Simulation summary

Formula, Case, Functional, Remark, Result
barium-doped tetragonal Hf0.5Zr0.5O2 (space group P42/nmc) with Ba on 3.12% of its cation sites and compensating vacancies on 1.56% of its O sites, "polar-phase (001) in-plane lattice, ε∥ = +2%, this phase in its lowest-energy epitaxial orientation, single quasirandom Zr16Hf15BaO63 supercell", r²SCAN+rVV10, "the tetragonal cell is distorted, and is tetragonal only on average", effective coordination number (ECN) of Ba 8.0; mean bond length around Ba 2.638 Å; effective coordination number (ECN) of Hf 6.1; mean bond length around Hf 2.118 Å; effective coordination number (ECN) of Zr 6.2; mean bond length around Zr 2.142 Å
monoclinic (P21/c) HfO2 with Ba on 3.12% of the cation sites and compensating vacancies on 1.56% of the O sites, "clamped to the polar phase's (001) plane at -1% biaxial strain, in its own lowest orientation, one quasi-random Hf31BaO63 cell", r²SCAN+rVV10, -, effective coordination number (ECN) of Ba 5.8; mean bond length around Ba 2.536 Å; effective coordination number (ECN) of Hf 6.6; mean bond length around Hf 2.115 Å; effective coordination number (ECN) of O 3.3; mean bond length around O 2.115 Å